With PBEsol, we obtain for germanium diselenide (P41212) (+3% shear strain between [100] and [001]) a conduction-band effective mass of 0.56 m₀.
With r2SCAN, we obtain for Nb2Mn3Co (R-3m) an atomic volume of 12.8 Å3/atom.
With r2SCAN, we obtain for MoCr7 (I4/mmm) (at 6 GPa) a unit-cell parameter a of 4.039 Å, a c lattice constant of 11.44 Å, a mass density of 8.182 g/cm^3, an avg. NN distance r_NN of 2.459 Å and a ⟨d⟩ from the Mo site to its 8 NNs of 2.496 Å.
With HSE06, we obtain for Be3Hg3SeTe5 (P3m1) a calculated minimum direct energy gap of 0.403 eV.
With PBEsol, we obtain for Zn5SnSe4Te2 (Pmm2) an atomic volume of 21.5 Å3/atom.
With EAM (force field), we obtain for TaMo2W3Al2 (C2) (-1.5% biaxial strain in the (001) plane, other dimensions held) a strain-induced change in total energy of 14.06 meV atom⁻¹ and a mean in-plane stress (negative in compression) of -9.131 GPa.
Calculations on MoRuSi (Pnma) with HSEsol+SOC yield a DOS within ~0.4 eV of E_F of 0.447 states/eV per atom.
Calculations on TiPtTe4 (P2/m) (at 0.5 GPa) with LDA yield an atomic volume of 25.2 Å3/atom.
Calculations on Ni9ZnBi2 (P4/mmm) (on the lattice of Ni9ZnSb2) with r2SCAN yield a transverse acoustic velocity v_T in polycrystalline form of 2.687 km/s and a Debye temperature derived from elastic moduli of 391.4 K.
With MACE-MPA-0 (machine-learned potential), we obtain for KScIn2Br6 (R3) (R3 order with 80% unlike pairs) (remark: doubtful: a label or description may not fit the structure that was computed) an energy difference ΔE with respect to the R3 arrangement having 100% dissimilar-atom pairs of -0.128 meV atom⁻¹.
With AM05, we obtain for tungsten(VI) oxide (P4/nmm) (+0.75% shear strain between [001] and [100]) a strain-induced change in total energy of 0.149 meV atom⁻¹ and a shear stress of 0.450 GPa.
With HSE06+D3(BJ), we obtain for C18H10Se4 (P-1) an atomic volume of 12.1 Å3/atom.
Calculations on CoPtFe5 (R3m) with MACE-MPA-0 (machine-learned potential) yield a single-crystal elastic constant C44 of 26.37 GPa, a Poisson's ratio ν_H in the Hill approximation of 0.411, a polycrystalline longitudinal sound velocity of 4.413 km/s, a transverse acoustic velocity v_T in polycrystalline form of 1.714 km/s and a Debye temperature derived from elastic moduli of 247.9 K.
Calculations on Nb5CrMn4 (P4/mmm) (-4.5% biaxial strain in the (001) plane) with HSE06 (remark: doubtful: a missing or small moment may come from starting with too little spin, or none) yield a magnetization M of 0.00 μ_B/atom.
With HSE06, we obtain for ZrVS3Se (Pm) (+1.5% uniaxial strain along [010], other dimensions held) a magnetization M of 0.17 μ_B/atom.
Calculations on SnClI (Pnma) (+0.5% uniaxial strain along [010]) with r²SCAN+rVV10 yield an atomic volume of 31.6 Å3/atom.
With HSE06, we obtain for MnPt3Se8 (C2/m) a calculated VBM–CBM gap of 0.00 eV.
Calculations on YIr2In (P63/mmc) with r2SCAN yield a unit-cell parameter a of 4.539 Å, a c lattice constant of 8.888 Å, a mass density of 12.32 g/cm^3, an avg. NN distance r_NN of 2.686 Å, a shortest Ir–neighbor distance in the first coordination shell of 2.523 Å and a distance from Ir to its farthest first-shell neighbor of 3.249 Å.
Calculations on MoCoPt2 (P4/mmm) with PBEsol yield a calculated VBM–CBM gap of 0.00 eV.
With SCAN, we obtain for β-tin(II) sulfide an onset energy of strong light absorption (abs. coeff. 10/μm) of 1.429 eV, a power reflection coefficient at 589 nm of 50.22 %, a refractive index at 589 nm of 5.212, a 589 nm extinction coefficient of 1.815, a refractive index at 193 nm of 1.256 and a 193 nm extinction coefficient of 2.132. Measurements on SnS (orthorhombic) find a refractive index of 3.6 (single crystal, infrared, extrapolated to zero wavelength, excluding lattice and free-carrier parts, infrared reflection).
With r²SCANh, we obtain for NS3F (Pc) a calculated VBM–CBM gap of 3.01 eV.
Calculations on C24H10F24N10Co2 (P-1) with r²SCAN+rVV10 yield an atomic volume of 11.3 Å3/atom.
Calculations on La2Sb2O4I3Br (I4mm) with GW (G0W0 from HSE06) yield a calculated minimum direct energy gap of 3.122 eV.
Calculations on CO2 (Pa-3) (at 3 GPa) with HSE06+D3 yield a conduction-band effective mass of 0.72 m₀.